Computed values

compound & case & theory & remark & thermodynamic energy threshold E_thr at 0 K [eV] \\
\hline
the gas-phase dissociative electron attachment e⁻ + Si(CF3)F2 → SiF2⁻ + CF3 & - & r2SCAN-D4//ωB97X-D3(BJ) & not checked against measurements & 1.07 \\
the gas-phase dissociative ionization e⁻ + SiMeCl3 → SiCl3 + CH3⁺ + 2 e⁻ & - & ωB97M-V//ωB97X-D3(BJ) & not checked against measurements & 13.81 \\
gas-phase dissociative electron attachment e⁻ + Ru(NMe2) → Ru⁻ + NMe2 & - & PBE0-D3(BJ)//ωB97X-D3(BJ) & not checked against measurements; an atom's spin-orbit lowering may be too small & 1.42 \\
gas-phase dissociative ionization e⁻ + BCl2(NHMe) → BCl(NHMe) + Cl⁺ + 2 e⁻ & - & CCSD(T)//ωB97X-D3(BJ) & not checked against measurements & 18.06 \\
gas-phase ion-pair formation e⁻ + BF3(thf) → BF2(thf)⁺ + F⁻ + e⁻ & thf: tetrahydrofuran & r2SCAN-D4//ωB97X-D3(BJ) & not checked against measurements & 8.70 \\
dissociative ionization of gaseous W(CO)(N₂) by electron impact to give W(N₂) + CO⁺ + 2 e⁻ & - & B2GP-PLYP-D3(BJ)//ωB97X-D3(BJ) & not checked against measurements; includes a large, rough spin-orbit shift; a ground state's spin is unsure & 15.41 \\
gas-phase dissociative attachment (e + HfCl₂(NH₂)₂ → NH₂⁻ + HfCl₂(NH₂)) & - & ωB97M-V//ωB97X-D3(BJ) & not checked against measurements & 3.96 \\
the gas-phase dissociative electron attachment e⁻ + GeMe3Br → GeMe3⁻ + Br & - & ωB97M-V//ωB97X-D3(BJ) & not checked against measurements & 2.60 \\
gas-phase ion-pair formation e⁻ + Nb(NtBu)F3 → NbF3⁻ + NtBu⁺ (rearranged) + e⁻ & - & PBE0-D3(BJ)//ωB97X-D3(BJ) & not checked against measurements; a ground state's spin is unsure & 10.53 \\
gas-phase dissociative attachment (e + Lu(OH)₃ → OH⁻ + Lu(OH)₂) & - & ωB97M-V//ωB97X-D3(BJ) & not checked against measurements & 3.48 \\
Ta(NH₂)⁺ + F + 2e⁻ channel in electron ionization of gaseous TaF(NH₂) & - & ωB97M-V//ωB97X-D3(BJ) & not checked against measurements; a ground state's spin is unsure & 13.55 \\
gas-phase dissociative electron attachment e⁻ + MgH(NHMe) → Mg(NHMe) + H⁻ & - & r2SCAN-D4//ωB97X-D3(BJ) & not checked against measurements & 2.15 \\